1. pyrochlore Lu2Ru2O7: r2SCAN (remark: the magnetic order is undecided) net spin moment 0.00 μB/atom
2. Tl2Ni3F8 (space group R-3m): r2SCAN+rVV10 formation energy -2.12 eV per atom
3. monoclinic Ca3Bi6Te2Cl8 (space group C2/m, no. 12): HSE06 calculated smallest direct gap 1.75 eV
4. trigonal Be3CrO5H (space group P-3m1, no. 164): r2SCAN+rVV10 energy of the lowest non-ferromagnetic order relative to the ferromagnetic state -148.1 meV per magnetic atom
5. monoclinic LiSbSe2 (space group Cm, no. 8): r2SCAN cell volume per atom 24.4 Å³ per atom
6. orthorhombic MnSeO3 (space group Pnma, no. 62): r2SCAN net spin moment 0.00 μB/atom
7. monoclinic CoFeF6 (space group P21/c, no. 14), element: Co: PBEsol+U+V (U and V by linear response) PBEsol+U+V max. site moment 3.98 Bohr magnetons
8. MgP4 (space group C2/c): r2SCAN crystal density 2.50 g/cc, signed distance to the hull of all other phases (positive above) -109 meV atom⁻¹, crystal binding energy relative to isolated atoms 3.45 eV per atom [lab value: MgP4 (CdP4 type, P21/c): density 2.56 g/cm³ (powder, directly measured density)]
9. orthorhombic Sr2BeCrN4 (space group Cmc21, no. 36): PBEsol calculated smallest direct gap 1.55 eV
10. Zr6Pt16Si7 (space group Fm-3m): r2SCAN cell volume per atom 15.8 Å³ per atom
11. K2NiO2 (space group Immm), no spin: r2SCAN+rVV10 crystal density 3.66 g/cc, crystal binding energy relative to isolated atoms 3.79 eV per atom
12. hexagonal Ba2TiReO6 (space group P63/mmc, no. 194): r2SCAN cell volume per atom 13.2 Å³ per atom
13. LiMn3Fe2S6 (space group C2): r2SCAN net spin moment 0.50 μB/atom
14. orthorhombic MnF2 (space group Pbcn, no. 60): r2SCAN+U fit to orders, Monte Carlo Néel temperature T_N from a fit to the energies of magnetic orderings 60 K [lab value: MnF2 (P42/mnm): Néel temperature 67.33 K (specific heat)]
15. monoclinic Mn2As2O5 (space group C2, no. 5): r2SCAN+U crystal density 3.67 g/cc, signed distance to the hull of all other phases (positive above) 50 meV atom⁻¹
16. tetragonal Rh2PbP2 (space group I4/mmm, no. 139): r2SCAN crystal density 8.51 g/cc, crystal binding energy relative to isolated atoms 4.55 eV per atom, Fermi-level density of states 0.45 per eV per atom